| Compound | System | Theory | Remark | Removal energy (at the easiest site found, with any ligands taken from the surface) [eV] |
|---|---|---|---|---|
| ZrN(100), initially unterminated, after 1.2 N/nm² were exchanged for 2 O each | removal of one surface atom as NO(g), cell area 0.84 nm² | r²SCAN+rVV10 | not checked against measurements; an upper bound | 8.77 |
| Ge(110), with one H on each top Ge atom, after replacing 4.4 H per nm² by Cl | removal of one surface atom as GeCl(g), 1.36 nm² cell | r²SCAN+rVV10 | not checked against measurements; an upper bound | 4.50 |
| Br/4H-SiC(112̄0) at 1.9 Br per nm², starting from the bare surface | removal of one surface atom as SiBr(g), cell area 1.07 nm² | RPBE//r²SCAN+rVV10 | not checked against measurements; an upper bound | 7.26 |
| bare TiO₂-terminated tetragonal SrTiO₃(001) after adsorption of 2.5 HF per nm² | removal of one surface atom as H2O(g), cell area 1.21 nm² | RPBE//r²SCAN+rVV10 | not checked against measurements; a rebuilt layer, which a real surface needn't reach; an upper bound | 0.85 |
| Si(111)-(2×2) adatom/rest-atom model + 3.9 HF/nm² (adsorbed on the bare surface) | removal of one surface atom as SiF4(g), cell area 1.53 nm² | r²SCAN+rVV10 | not checked against measurements; a rebuilt layer, which a real surface needn't reach; an upper bound | 2.25 |
| InGaZnO₄ (amorphous, initially bare) after 2-for-1 substitution of F for O at 3.4 O sites per square nanometer | removal of one surface atom as GaF3(g), cell area 1.16 nm² | RPBE//r²SCAN+rVV10 | not checked against measurements; a rebuilt layer, which a real surface needn't reach; an upper bound; one patch of a glass that a learned potential made | 4.34 |
| initially clean Rh(100) after adsorption of 0.9 Br atoms per nm² | removal of one surface atom as Rh(g), cell area 1.15 nm² | r²SCAN+rVV10 | not checked against measurements; an upper bound; its electronic state is in doubt | 6.38 |
| initially clean Pd(111) after adsorption of 7.6 F atoms per nm² | removal of one surface atom as Pd(g), cell area 0.79 nm² | RPBE//r²SCAN+rVV10 | not checked against measurements; a rebuilt layer, which a real surface needn't reach; an upper bound; its electronic state is in doubt; r2SCAN+rVV10's magnetism here may be an artefact | 3.16 |
| initially clean α-Al₂O₃(0001) surface with 10.2 O atoms per nm² each replaced by 2 F | removal of one surface atom as AlF3(g), cell area 1.37 nm² | HSE06//r²SCAN+rVV10 | not checked against measurements; a rebuilt layer, which a real surface needn't reach; an upper bound | 3.17 |
| (101̄0) face of β-Si₃N₄ (4.5 NH₂ + 4.5 NH per nm²) after adsorption of 6.0 HF per nm² | removal of one surface atom as NH3(g), cell area 1.32 nm² | r²SCAN+rVV10 | not checked against measurements; an upper bound | 0.47 |
| fluorinated monoclinic HfO₂(001), with 7.6 bridging F per nm², after adsorbing 1.9 HF per nm² | removal of one surface atom as H2O(g), cell area 1.05 nm² | rev-vdW-DF2//r²SCAN+rVV10 | not checked against measurements; an upper bound; the starting surface has a lower form | 1.79 |
| AlN(0001) with a 3:4 F:top-layer Al ratio, after substitution of 6.0 N nm⁻² by 3 F apiece | removal of one surface atom as AlF3(g), cell area 1.00 nm² | RPBE//r²SCAN+rVV10 | not checked against measurements; a rebuilt layer, which a real surface needn't reach; an upper bound; the polar slab has an unscreened field | 1.02 |
| diamond(111), with one H on each top C atom, after adsorbing 2.3 O per nm² | removal of one surface atom as C(g), cell area 0.88 nm² | r²SCAN+rVV10 | not checked against measurements; an upper bound | 12.22 |
| initially bare hexagonal La2O3(0001), after adsorbing 3.3 HBr per nm² | removal of one surface atom as LaBr3(g), 1.20 nm² cell | rev-vdW-DF2//r²SCAN+rVV10 | not checked against measurements; a rebuilt layer, which a real surface needn't reach; an upper bound | 7.73 |
| Cl-covered InP(110) at a coverage of 5.4 Cl atoms/nm², starting from the clean surface | removal of one surface atom as InCl3(g), cell area 1.47 nm² | HSE06//r²SCAN+rVV10 | not checked against measurements; a rebuilt layer, which a real surface needn't reach; an upper bound | 3.26 |
| initially bare Au(100), after adsorbing 11.9 I per nm² | removal of one surface atom as AuI(g), 1.34 nm² cell | rev-vdW-DF2//r²SCAN+rVV10 | not checked against measurements; a lower structure may exist; a rebuilt layer, which a real surface needn't reach; an upper bound | 2.40 |
| H-covered GaAs(110) at a coverage of 3.0 H atoms/nm², starting from the clean surface | removal of one surface atom as GaH(g), cell area 1.35 nm² | HSE06//r²SCAN+rVV10 | not checked against measurements; an upper bound | 3.74 |
| GaN(0001) (0.75 ML OH and 0.25 ML H₂O filling the Ga top sites) + 7.6 HF adsorbed per nm² | removal of one surface atom as NH3(g), cell area 1.05 nm² | RPBE//r²SCAN+rVV10 | not checked against measurements; a rebuilt layer, which a real surface needn't reach; an upper bound; the polar slab has an unscreened field; the starting surface has a lower form | 1.02 |
| initially bare W(100), after adsorbing 5.0 F per nm² | removal of one surface atom as WF(g), 0.80 nm² cell | RPBE//r²SCAN+rVV10 | not checked against measurements; an upper bound; r2SCAN+rVV10's magnetism here may be an artefact | 7.44 |